When Ag2CdGeTe4 (space group I-42m) is calculated with r²SCAN+rVV10, the net magnetic moment is 0.00 μB/atom.
We ran r²SCAN+U on lithium copper oxide (LiCuO₂) (space group I4₁/a) and found that its net magnetic moment is 0.00 μB/atom.
When Ga4O3 (space group P21/c) is calculated with DFT-r2SCAN, the net magnetic moment is 0.00 μB/atom.
When lithium nickel iron oxide (Li₂NiFe₂O₅) (space group C2/m) is calculated with r²SCAN+U, the net magnetic moment is 0.10 μB/atom.
When Ga2V5S8 (space group P1) is calculated with DFT-r2SCAN, the net magnetic moment is 0.00 μB/atom.
We ran DFT-PBEsol on thallium tin sulfide (Tl₂SnS₂) (space group P3̄m1) and found that its net magnetic moment is 0.00 μB/atom.
We ran r²SCAN+rVV10 on RuSF2 (space group P21/c) (remark: the magnetic order is undecided) and found that its net magnetic moment is 0.11 μB/atom.
We ran r²SCAN+rVV10 on bismuth niobium oxide (Bi₂NbO₅) (space group P2/m) and found that its net magnetic moment is 0.00 μB/atom.
When Sr2WO4S (space group P4/mbm) is calculated with DFT-r2SCAN, the net magnetic moment is 0.00 μB/atom.
When Ca3CuFe2O7 (space group Pmc21) is calculated with r²SCAN+U, the net magnetic moment is 0.00 μB/atom.
We ran r²SCAN+rVV10 on copper carbide (CuC) (space group P3̄m1) (remark: the magnetic order is undecided) and found that its net magnetic moment is 0.01 μB/atom.
When Ba3 Ge4 O6 (space group P1̄) is calculated with DFT-r2SCAN, the net magnetic moment is 0.00 μB/atom.
When Mn₂RhCu₄ intermetallic (space group Cmmm) is calculated with DFT-r2SCAN, the net magnetic moment is 0.00 μB/atom.
When B1 O5 Si1 Y1 (space group P1̄) is calculated with DFT-r2SCAN, the net magnetic moment is 0.00 μB/atom.
We ran r²SCAN+rVV10 on mercury cadmium beryllium telluride (HgCd₂BeTe₄) (space group P2₁) and found that its net magnetic moment is 0.00 μB/atom.
When MgNi₂Bi intermetallic (space group P4̄) is calculated with r²SCAN+rVV10 (remark: the magnetic order is undecided), the net magnetic moment is 0.02 μB/atom.
We ran DFT-r2SCAN on copper tantalum oxide (Cu₄TaO₄) (space group P2) and found that its net magnetic moment is 0.00 μB/atom.
When As1 B1 F6 (space group P1) is calculated with r²SCAN+rVV10, the net magnetic moment is 0.00 μB/atom.
When Ca2Sb2O7 (space group P21) is calculated with DFT-r2SCAN, the net magnetic moment is 0.00 μB/atom.
When Ca3CTe (space group Pm-3m) is calculated with r²SCAN+rVV10, the net magnetic moment is 0.00 μB/atom.
When Fe₂O₃·2H₂O (space group C2) is calculated with r²SCAN+U+rVV10, the net magnetic moment is 0.00 μB/atom.
When Tc₄Os₃Al intermetallic (space group P4/mmm) is calculated with DFT-r2SCAN, the net magnetic moment is 0.00 μB/atom.
When Fe3Co4B3 (space group P63mc) is calculated with DFT-r2SCAN, the net magnetic moment is 1.24 μB/atom.
We ran DFT-r2SCAN on Ga1 O5 Sc1 Si1 (space group P4mm) and found that its net magnetic moment is 0.00 μB/atom.